| formula | method | remark | log10 of the reverse rate constant in s⁻¹ at 300 °C, per site at unit coverages |
|---|---|---|---|
| decomposition of surface-bound Ir(cyclo-CCHCHCHCH)(C2H4)2 to adsorbed Ir(C2H4)2 and adsorbed cyclo-CCHCHCHCH on iridium (100) | harmonic transition-state theory on optB88-vdW//rev-vdW-DF2 | the same calculation in rev-vdW-DF2 missed its lab check on barriers; a bond is so stretched that an adsorbate may be little more than its pieces | 7.3 |